Computed values

Within DFT-r2SCAN, ZnHfF6 (zinc hafnium fluoride) (C2/m) (remark: without LO-TO splitting) is found to have a highest zone-center phonon frequency of 663 cm⁻¹.
Within DFT-r2SCAN, NaCdP (P63/mmc) is found to have a density of 4.07 g/cm³.